Calculated properties

crystal & case & method & M$_{tot}$ per cell [μB] & largest atomic spin magnetic moment [μB] \\
\hline
sodalite-type Ca$_{4}$Al$_{6}$O$_{13}$ & Cu$_{\mathrm{Ca}}$, 1 out of 8 & r2SCAN+D3(BJ)-ATM & 1 & 0.696 \\